DFT results

With r2SCAN+D3(BJ), we obtain for the (010) face of Ga2 Sr1 Zn1 [Cmcm] (10.6 Å thick film) a work function of 2.64 eV. Calculations on the (101) surface of YNi2Zn4 [I4/mmm] (11.7 Å film) with DFT-PBEsol yield a work function of 4.65 eV. Calculations on the (010) surface of Co3Si [Cmcm] (11.0 Å film) with BLYP yield a work function of 4.22 eV. Calculations on the (100) surface of RuRh3 [I4/mmm] (3.8 Å film) with DFT-r2SCAN yield a work function of 5.03 eV. With DFT-r2SCAN, we obtain for the (110) face of Au1 Zr3 [P4/mmm] (11.3 Å thick film) a work function of 3.85 eV. With DFT-r2SCAN, we obtain for the (100) face of Mo2 Ni1 Ru1 [I4/mmm] (5.7 Å thick film) a work function of 4.40 eV. With DFT (LDA), we obtain for the (11-20) face of P1 Te1 Y2 [P63/mmc] (4.1 Å thick film) a work function of 3.89 eV. Calculations on the (100) face of Ir2 Ni1 O6 [P42/mnm] (8.9 Å thick film) with DFT-r2SCAN (remark: doubtful) yield a work function of 6.44 eV. Calculations on the (100) face of B1 Cr1 W1 [Immm] (6.1 Å thick film) with DFT-PBEsol yield a work function of 4.48 eV. Calculations on the (001) surface of Ni2Cu [C2/c] (8.1 Å film) with DFT-PBEsol yield a work function of 5.17 eV. Calculations on the (001) face of Ge2 La1 Pd1 [Cmcm] (6.6 Å thick film) with DFT-HSE06 yield a work function of 3.81 eV. With r2SCAN+rVV10, we obtain for the (100) face of Ba1 Ga3 Ni1 [I4mm] (11.0 Å thick film) a work function of 3.40 eV.